Simulation summary

| crystal | system | method | remark | saddle-point energy relative to the initial site, ZPE not included [eV] |
|---|---|---|---|---|
| inward oxygen diffusion at RuAl(100) (Al-terminated) | initial state: most stable subsurface site down to 2.15 Å, final state: most stable site 2.15–4.3 Å deep, moving atom: the most weakly adsorbed of 4 O per cell (5.6 nm⁻²), others remain adsorbed | BEEF-vdW on rescaled rev-vdW-DF2 geometries | not checked against measurements; metastable, as a structure with another adatom moved lies lower; a lower minimum on the outer side makes the barrier from there higher; the saddle leads to a state with another adatom moved; not the effective barrier, as the route passes a lower minimum that would trap the atom | 1.13 |
| outward S diffusion at Ru(10-10) | S coverage 1.4 nm⁻², outward, lowest-energy site at 2.15–4.3 Å depth → lowest-energy surface site | r²SCAN+rVV10 on rescaled rev-vdW-DF2 geometries | not checked against measurements; metastable, as a structure with a displaced host atom lies lower; the saddle leads to a state with a displaced host atom; not the effective barrier, as the route passes a lower minimum that would trap the atom | 0.11 |
| outward hopping of H atoms at the NiSi(010) surface with Ni/Si termination | axes b < a < c, the most weakly bound atom of an adsorbed layer of 10.4 H atoms/nm² (6 per cell), with the others left on the surface, from its most stable site 2.15 to 4.3 Å deep to that up to 2.15 Å deep | rev-vdW-DF2 | not checked against measurements; not the effective barrier, as the route passes a lower minimum that would trap the atom | 0.17 |
| O diffusion toward the bulk at the Rh(100) surface | 1.7 O nm⁻², initial state: lowest-energy site ≤ 2.15 Å deep, final state: lowest-energy site 2.15–4.3 Å deep | rev-vdW-DF2 | not checked against measurements; the saddle leads to a state with a displaced host atom; not the effective barrier, as the route passes a lower minimum that would trap the atom | 2.30 |